hexagonal GaN (P63mc) with Si substituting for 2.78% of the N atoms (1.2×10²¹ cm⁻³), neutral dopants arranged periodically, fixed undoped r2SCAN cell, without spin-orbit interaction / TASK on r2SCAN geometries (remark: not checked against measurements; the valence band edge is ill-defined) / calculated mean energy of the lowest majority-spin impurity band in the gap (above the valence band edge): 0.42 eV / calculated bottom of the lowest majority-spin impurity band in the gap (above the valence band edge): 0.18 eV / calculated top of the lowest majority-spin impurity band in the gap (above the valence band edge): 0.63 eV / filling fraction of the lowest in-gap impurity band in the majority spin channel: 100 % / share on Si of the lowest majority-spin impurity band in the gap: 23 % / share on Si's neighbors of the lowest majority-spin impurity band in the gap: 28 %
Ga-doped 3C-SiC (F-43m) with 3.12% of the C sites substituted (1.5×10²¹ cm⁻³), neutral dopants arranged periodically, fixed undoped r2SCAN cell, without spin-orbit interaction / HSE06 on r2SCAN geometries (remark: not checked against measurements; the valence band edge is ill-defined) / calculated mean energy of the lowest majority-spin impurity band in the gap (above the valence band edge): 0.43 eV / calculated bottom of the lowest majority-spin impurity band in the gap (above the valence band edge): 0.38 eV / calculated top of the lowest majority-spin impurity band in the gap (above the valence band edge): 1.08 eV / filling fraction of the lowest in-gap impurity band in the majority spin channel: 100 % / share on Ga of the lowest majority-spin impurity band in the gap: 32 % / share on Ga's neighbors of the lowest majority-spin impurity band in the gap: 27 %
β-Ga2O3 (C2/m) with Nb on 8.33% of the Ga sites (3.2×10²¹ cm⁻³), periodic array of neutral dopants, site beside 6 O, at the undoped r2SCAN lattice, site symmetry m, no spin-orbit coupling / HSE06 on r2SCAN geometries (remark: not checked against measurements) / calculated mean energy of the lowest majority-spin impurity band in the gap (above the valence band edge): 3.82 eV / calculated bottom of the lowest majority-spin impurity band in the gap (above the valence band edge): 3.66 eV / calculated top of the lowest majority-spin impurity band in the gap (above the valence band edge): 3.90 eV / filling fraction of the lowest in-gap impurity band in the majority spin channel: 100 % / share on Nb of the lowest majority-spin impurity band in the gap: 82 % / share on Nb's neighbors of the lowest majority-spin impurity band in the gap: 9 %
4H-SiC (P63mc) with Ga on 2.78% of the C sites (1.3×10²¹ cm⁻³), periodic array of neutral dopants, site beside 4 Si (hexagonal), at the undoped r2SCAN lattice, site symmetry 3m, no spin-orbit coupling / DFT-r2SCAN (remark: not checked against measurements; another form is close in energy, and other methods may prefer it; the valence band edge is ill-defined) / calculated mean energy of the lowest majority-spin impurity band in the gap (above the valence band edge): 0.39 eV / calculated bottom of the lowest majority-spin impurity band in the gap (above the valence band edge): 0.11 eV / calculated top of the lowest majority-spin impurity band in the gap (above the valence band edge): 0.55 eV / filling fraction of the lowest in-gap impurity band in the majority spin channel: 100 % / share on Ga of the lowest majority-spin impurity band in the gap: 31 % / share on Ga's neighbors of the lowest majority-spin impurity band in the gap: 26 %